Computed values

| Formula | Space group | Functional | Formation energy [eV/atom] |
|---|---|---|---|
| RbAgSe | F4̄3m, no. 216 | SevenNet-l3i5 (machine-learned potential) | -0.39 |
| AlSb₂PTe₅ | P3m1, no. 156 | LDA | -0.04 |